Calculated properties

GW (G0W0 from HSE06) run on IrN2 (P2_1/c), platinum dopant on an iridium site (Pt_Ir), substituted fraction x = 1/12 (remark: doubtful) finished: calculated largest eigenvalue gap in the neighborhood of the Fermi level = 0.679 eV, calculated occupied-unoccupied gap = 0.679 eV
HSE run on Tl2Cu2GeTe4 (Fmm2), neutral thallium antisite on the tellurium site (Tl_Te) (site 2 of 2), 36 atoms per supercell (remark: doubtful) finished: calculated largest eigenvalue gap in the neighborhood of the Fermi level = 0.457 eV, calculated occupied-unoccupied gap = 0.000 eV
GGA-PBEsol run on La3NbO7 (Cmcm), calcium dopant on a lanthanum site (Ca_La) (4-fold site), 16.7% Ca-doped finished: calculated largest eigenvalue gap in the neighborhood of the Fermi level = 2.849 eV, calculated occupied-unoccupied gap = 0.000 eV; vs experiment: undoped La3NbO7 (phase not stated): band gap 3.9 eV (powder)
HSE run on LaCu2BiO2Se2 (P4mm), cadmium dopant on a bismuth site (Cd_Bi), substituted fraction x = 1/4 finished: calculated largest eigenvalue gap in the neighborhood of the Fermi level = 1.573 eV, calculated occupied-unoccupied gap = 0.000 eV
HSE run on RbMg4Sb3 (R-3m), bismuth dopant on a magnesium site (Bi_Mg) (4-fold site), substituted fraction x = 1/16 finished: calculated largest eigenvalue gap in the neighborhood of the Fermi level = 0.672 eV, calculated occupied-unoccupied gap = 0.000 eV, total spin moment per cell = 1 μB, highest spin magnetic moment among all atomic sites = 0.179 μB
HSE run on YSeF (Pnma), neutral H interstitial, 24-atom cell finished: calculated largest eigenvalue gap in the neighborhood of the Fermi level = 1.005 eV, calculated occupied-unoccupied gap = 0.743 eV, total spin moment per cell = 1 μB, highest spin magnetic moment among all atomic sites = 0.202 μB
HSE run on BaRhO6I (P312) finished: calculated largest eigenvalue gap in the neighborhood of the Fermi level = 3.408 eV, calculated occupied-unoccupied gap = 3.408 eV
HSEsol run on Pb4CdSe2Te3 (Cm), neutral cadmium antisite on the lead site (Cd_Pb) (site 4 of 4), 30 atoms per supercell finished: calculated largest eigenvalue gap in the neighborhood of the Fermi level = 1.076 eV, calculated occupied-unoccupied gap = 1.076 eV